At the r2SCAN+rVV10 level, the reaction Ru(tmm)(CO)3 → C7H5O3Ru* + H* (by C-H scission; Ru(tmm)(CO)3 = tricarbonyl(trimethylenemethane)ruthenium) at a full inhibitor layer of butylphosphonic acid (bound by BuPO3H2 → PC4H10O3* + ½ H2; 5.7 per nm²) on Ru(0001) (clean surface) (1.57 nm² supercell) (remark: not checked against measurements; a surface atom is drawn up, over an unknown barrier; from a constrained structure, not a true saddle; its electronic state is in doubt; the reference layer relaxed to a lower form) shows a transition-state energy (relative to the separated reactants) of 7.89 eV, an activation barrier (from the adsorbed state) of 8.29 eV and a shift of the transition-state energy by the inhibitor (inhibited less uninhibited surface, each at its best site) of 11.52 eV.
At the r2SCAN+rVV10 level, the reaction Hf(NMe2)4 → Hf(NMe2)3* + NMe2* (Hf(NMe2)4 = tetrakis(dimethylamido)hafnium) at a full inhibitor layer of butyl(dimethylamino)dimethylsilane (bound by SiMe2(nBu)(NMe2) → SiC8H20N* + ½ H2; 1.3 per nm²) on Cu(111) (clean surface) (1.48 nm² supercell) (remark: not checked against measurements; an unconfirmed saddle; the inhibitors move aside, over an unknown barrier) shows a transition-state energy (relative to the separated reactants) of 0.21 eV and an activation barrier (from the adsorbed state) of 1.10 eV.
At the HSE06-D3(BJ)//r2SCAN+rVV10 with a CCSD(T) cluster correction level, the etch step (*O)2SiF(OH) + HF(g) + NH3(g) → (*O)2SiF2 + H2O(g) + NH3(g) (HF replacing OH, with NH3 as the proton's relay) on α-quartz SiO2(0001) surface with 9.7 geminal OH groups per nm² (1.44 nm² surface cell) (remark: r2SCAN+rVV10 missed its lab check on barriers; a higher saddle may lie on the way; the saddle covers only a later part of the step; the saddle may be that of another motion) shows a transition-state energy (relative to the separated reactants) of -0.55 eV.
According to optB88-vdW//r2SCAN+rVV10, the reaction Mo(PhEt)2 → C16H19Mo* + H* (by C-H scission; Mo(PhEt)2 = bis(ethylbenzene)molybdenum) on W(110) (clean surface) (1.13 nm² supercell) (remark: r2SCAN+rVV10 missed its lab check on barriers; a structure isn't fully relaxed; crowded by its periodic images) has a transition-state energy (relative to the separated reactants) of -2.89 eV.
According to r2SCAN+rVV10, the reaction [C2H3O2]* + Hf(NMe2)4 → NMe2* + [C2H3O2]Hf(NMe2)3* (Hf(NMe2)4 = tetrakis(dimethylamido)hafnium) at a full inhibitor layer of acetic acid (bound by AcOH + OH* → C2H3O2* + H2O; 5.6 per nm²) on Cu2O(100) with 5.6 bridging OH per nm² (a model of copper's native oxide) (1.43 nm² cell) (remark: not checked against measurements; an unconfirmed saddle) has a transition-state energy (relative to the separated reactants) of 0.56 eV and an activation barrier (from the adsorbed state) of 1.15 eV.
At the optB88-vdW//r2SCAN+rVV10 level, the reaction [C5H13O2Si]* + Ru(tmm)(CO)3 → [C5H13O2Si]Ru(tmm)(CO)2* + CO (Ru(tmm)(CO)3 = tricarbonyl(trimethylenemethane)ruthenium) at a full inhibitor layer of trimethoxy(propyl)silane (bound by Si(nPr)(OMe)3 + H* → SiC5H13O2* + CH4O; 2.0 per nm²) on amorphous WO3 with 4.1 OH per nm² (a model of tungsten's native oxide) (1.46 nm² cell) (remark: not checked against measurements; an unconfirmed saddle; one patch of a glass that a learned potential made) shows a transition-state energy (relative to the separated reactants) of 1.19 eV and an activation barrier (from the adsorbed state) of 1.92 eV.
At the r2SCAN+rVV10 level, the reaction [C6H17N2Si]* + Hf(NMe2)4 → NMe2* + [C6H17N2Si]Hf(NMe2)3* (Hf(NMe2)4 = tetrakis(dimethylamido)hafnium) at a full inhibitor layer of bis(dimethylamino)dimethylsilane (bound by SiMe2(NMe2)2 → SiC6H17N2* + ½ H2; 0.7 per nm²) on Co(0001) (clean surface) (1.47 nm² supercell) (remark: not checked against measurements; from a constrained structure, not a true saddle) shows a transition-state energy (relative to the separated reactants) of 0.85 eV and an activation barrier (from the adsorbed state) of 2.74 eV.
At the optB88-vdW//r2SCAN+rVV10 level, the reaction MoOF4 → MoOF4* (between the inhibitors) at a full inhibitor layer of butanethiol (bound by BuSH → C4H9S* + ½ H2; 5.9 per nm²), less one molecule per cell, on bare Mo(110) (1.54 nm² cell) (remark: not checked against measurements; the inhibitors move aside, over an unknown barrier; the top may be a constrained point on the way into the layer) shows a transition-state energy (relative to the separated reactants) of -1.22 eV.
At the HSE06-D3(BJ)//r2SCAN+rVV10 level, the reaction O-H* + HfCl4 → O-HfCl3* + HCl at a full inhibitor layer of iodoethane (bound by EtI → C2H5* + I*; 1.7 per nm²) on amorphous HfO2 with 6.7 OH per nm² (1.19 nm² cell) (remark: not checked against measurements; one patch of a glass that a learned potential made) shows a transition-state energy (relative to the separated reactants) of -0.63 eV, an activation barrier (from the adsorbed state) of 1.28 eV, a shift of the transition-state energy by the inhibitor (inhibited less uninhibited surface, each at its best site) of 1.14 eV, a reaction energy (from the separated reactants to the adsorbed products) of -0.83 eV and a reaction energy (from the separated reactants to the separated products) of -0.72 eV.
According to r2SCAN+rVV10, the reaction O-H* + Hf(NMe2)4 → O-Hf(NMe2)3* + HNMe2 (Hf(NMe2)4 = tetrakis(dimethylamido)hafnium) at a full inhibitor layer of trimethoxy(propyl)silane (bound by Si(nPr)(OMe)3 + H* → SiC5H13O2* + CH4O; 1.6 per nm²) on amorphous Ta2O5 film surface with an areal OH density of 4.7/nm² (1.27 nm² supercell) (remark: not checked against measurements; one patch of a glass that a learned potential made; other bonds change too; the slab has a lower form) has a transition-state energy (relative to the separated reactants) of -1.55 eV, a reaction energy (from the separated reactants to the adsorbed products) of -2.14 eV and a reaction energy (from the separated reactants to the separated products) of -1.84 eV.
According to ωB97M-V//r2SCAN+rVV10, the reaction N-H* + Ti(NMe2)4 → N-Ti(NMe2)3* + HNMe2 (Ti(NMe2)4 = tetrakis(dimethylamido)titanium) at a full inhibitor layer of acetic acid (bound by AcOH + NH2* → C2H3O2* + NH3; 4.3 per nm²), less one molecule per cell, on non-crystalline Si3N4 with 4.3 surface NH2 and 4.3 surface NH per square nanometer (1.16 nm² supercell) (remark: not checked against measurements; from a constrained structure, not a true saddle; its edge-sharing tetrahedra may be unusually reactive; one patch of a glass that a learned potential made; the slab has a lower form) has a transition-state energy (relative to the separated reactants) of 0.04 eV, an activation barrier (from the adsorbed state) of 1.04 eV and a shift of the transition-state energy by the inhibitor (inhibited less uninhibited surface, each at its best site) of 0.38 eV.
According to rev-vdW-DF2 on r2SCAN+rVV10 geometries, the reaction In-O + H2O → In-OH + H-O of one molecule with one In-O bond in non-crystalline In2O3 (lowest value found among bonds of this type) (remark: barely checked against measurements; a learned potential made the glass; probably about 0.2 eV too low, to judge by coupled cluster on molecules; the search is unsure in glasses with a metal; the molecule may have easier ways to react; the attacked bond doesn't fully break) has a transition-state energy (relative to the free gas and the empty glass) of 0.40 eV.
At the optB88-vdW//r2SCAN+rVV10 level, the reaction MoCl5 → MoCl4* + Cl* at a full inhibitor layer of acetic acid (bound by AcOH + OH* → C2H3O2* + H2O; 4.1 per nm²), less one molecule per cell, on amorphous TiO2 with 4.1 OH per nm² (1.46 nm² cell) (remark: not checked against measurements; one patch of a glass that a learned potential made) shows a transition-state energy (relative to the separated reactants) of -0.50 eV, an activation barrier (from the adsorbed state) of 0.75 eV, a shift of the transition-state energy by the inhibitor (inhibited less uninhibited surface, each at its best site) of 0.80 eV and a reaction energy (from the separated reactants to the adsorbed products) of -0.81 eV.
At the rev-vdW-DF2 on r2SCAN+rVV10 geometries level, the reaction Si-H + H2O → Si-OH + H2 of one molecule with one Si-H bond in amorphous Si44N62H26 (a model of SiN:H at 20 at.% H concentration) (at one typical bond of length 1.48 Å, where the Si under attack is bound to H at 1.48 Å and three N at 1.73, 1.74 and 1.81 Å, and the departing H to 1 Si) (remark: barely checked against measurements; the glass is a bond-switching model; probably about 0.2 eV too low, to judge by coupled cluster on molecules) shows a transition-state energy (relative to the free gas and the empty glass) of 1.73 eV and an activation barrier (from the molecule's lowest state beside the bond) of 2.28 eV.
According to r2SCAN on r2SCAN+rVV10 geometries, the reaction Si-N + NH3 → Si-NH2 + H-N of one molecule with one Si-N bond in hydrogenated amorphous silicon carbonitride (a-SiCN:H, 39 at.% H, Si36N22C28H54 cell) (averaged over 3 representative bonds) (remark: barely checked against measurements; the glass is a bond-switching model; probably about 0.2 eV too low, to judge by coupled cluster on molecules; at some sites the attacked bond doesn't fully break; at some sites a higher saddle may lie on the way) has a transition-state energy (relative to the free gas and the empty glass) of 2.56 eV and an activation barrier (from the molecule's lowest state beside the bond) of 2.54 eV.
At the HSE06-D3(BJ)//r2SCAN+rVV10 level, the reaction MoOF4 → MoOF3* + F* (opening one of the surface's Si-Si bonds) on Si(100) (2×1) reconstructed surface with every dimer atom capped by one H (1.18 nm² supercell) (remark: r2SCAN+rVV10 missed its lab check on barriers; a lower path may exist; a spin crossing wasn't calculated; a structure isn't fully relaxed) shows a transition-state energy (relative to the separated reactants) of 0.49 eV.
At the PBE0-D3(BJ) on r2SCAN+rVV10 geometries level, the reaction P-O + H2 → P-H + H-O of one molecule with one P-O bond in amorphous Si28B6P4O75 (BPSG, 3 B : 2 P : 14 Si) (P–O scission at a site chosen as representative, 1.56 Å bond, target P bound to 4 O, leaving-group O shared by 1 P and 1 Si with a bridging angle of 143°) (remark: barely checked against measurements; the glass is a bond-switching model; other bonds change too; probably about 0.2 eV too low, to judge by coupled cluster on molecules; the highest of 2 saddles; the H passes by way of another atom; a higher saddle may lie on the way) shows a transition-state energy (relative to the free gas and the empty glass) of 2.08 eV and an activation barrier (from the molecule's lowest state beside the bond) of 1.82 eV.
At the r2SCAN+rVV10 level, the reaction [C6H6N]* + MoCp2H2 → H* + [C6H6N]MoH(C5H5)2 (MoCp2H2 = bis(cyclopentadienyl)dihydridomolybdenum) at a full inhibitor layer of aniline (bound by aniline → C6H6N* + ½ H2; 4.5 per nm²) on bare TiN(100) slab (1.78 nm² supercell) (remark: not checked against measurements; from a constrained structure, not a true saddle; its electronic state is in doubt) shows a transition-state energy (relative to the separated reactants) of 4.51 eV and an activation barrier (from the adsorbed state) of 5.05 eV.
According to PBE0-D3(BJ) on r2SCAN+rVV10 geometries, the reaction Si-F + HBr → Si-Br + HF of one molecule with one Si-F bond in FSG dielectric (SiOF) with [F] = 7 at.% (Si36F8O68) (for a single site chosen for its low-energy transition state, bond length 1.59 Å, the Si under attack bound to 1 F and 3 O and the departing F to 1 Si) (remark: barely checked against measurements; the glass is a bond-switching model; probably about 0.2 eV too low, to judge by coupled cluster on molecules) has a transition-state energy (relative to the free gas and the empty glass) of 1.45 eV and an activation barrier (from the molecule's lowest state beside the bond) of 1.67 eV.
According to rev-vdW-DF2 on r2SCAN+rVV10 geometries, the reaction P-O + H2O → P-OH + H-O of one molecule with one P-O bond in phosphosilicate glass with one P to eight Si (modelled as Si32P4O74) (at one 1.58 Å bond picked for a low transition state and for a low product, with the attacked P bonded to 4 O, and the leaving O to 1 P and 1 Si at an angle of 147° to the bond) (remark: barely checked against measurements; the glass is a bond-switching model; probably about 0.2 eV too low, to judge by coupled cluster on molecules; the highest of 2 saddles; the H passes by way of another atom; a higher saddle may lie on the way) has a transition-state energy (relative to the free gas and the empty glass) of 0.74 eV and an activation barrier (from the molecule's lowest state beside the bond) of 1.12 eV.
According to r2SCAN+rVV10, the reaction Al-O + NH3 → Al-NH2 + H-O of one molecule with one Al-O bond in amorphous Zr2Al2O7 (lowest found in a search over such bonds) (remark: barely checked against measurements; a learned potential made the glass; probably about 0.2 eV too low, to judge by coupled cluster on molecules; the search is unsure in glasses with a metal; the attacked bond doesn't fully break) has a transition-state energy (relative to the free gas and the empty glass) of 0.98 eV.
According to r2SCAN+rVV10, the reaction Si-Si + HF → Si-F + H-Si of one molecule with one Si-Si bond in hydrogenated amorphous silicon (a-Si:H) containing 10% hydrogen (H12Si108 supercell) (one 2.49 Å Si–Si′ bond selected for low TS energy, attacked Si with 4 Si nearest neighbors, leaving Si′ with 4, ∠Si–Si′–Si = 82°, 111°, 132° from this bond) (remark: barely checked against measurements; a learned potential made the glass; other bonds change too; some cells of the glass have a lower form; probably about 0.2 eV too low, to judge by coupled cluster on molecules; the highest of 2 saddles) has a transition-state energy (relative to the free gas and the empty glass) of 0.58 eV.
At the r2SCAN+rVV10 level, the reaction O-H* + Hf(NMe2)4 → O-Hf(NMe2)3* + HNMe2 (Hf(NMe2)4 = tetrakis(dimethylamido)hafnium) at a full inhibitor layer of (dimethylamino)trimethylsilane (bound by SiMe3(NMe2) + H* → SiC3H9* + C2H7N; 3.0 per nm²) on hydroxylated m-ZrO2(-111) with 4.5 bridging OH/nm² (1.33 nm² supercell) (remark: not checked against measurements; from a constrained structure, not a true saddle) shows a transition-state energy (relative to the separated reactants) of 3.12 eV, an activation barrier (from the adsorbed state) of 3.82 eV and a shift of the transition-state energy by the inhibitor (inhibited less uninhibited surface, each at its best site) of 5.60 eV.
According to rev-vdW-DF2//r2SCAN+rVV10, the reaction O-H* + Mo(PhEt)2 → O-Mo(PhEt)(PhEt·H)* (Mo(PhEt)2 = bis(ethylbenzene)molybdenum) at a full inhibitor layer of bis(dimethylamino)dimethylsilane (bound by SiMe2(NMe2)2 + H* → SiC4H12N* + C2H7N; 1.8 per nm²) on amorphous Al2O3 film surface with an areal OH density of 7.2/nm² (1.11 nm² supercell) (remark: not checked against measurements; a spectator ligand has slipped on or left its metal; an unconfirmed saddle; one patch of a glass that a learned potential made; the slab has a lower form) has a transition-state energy (relative to the separated reactants) of 2.52 eV and a shift of the transition-state energy by the inhibitor (inhibited less uninhibited surface, each at its best site) of 2.05 eV.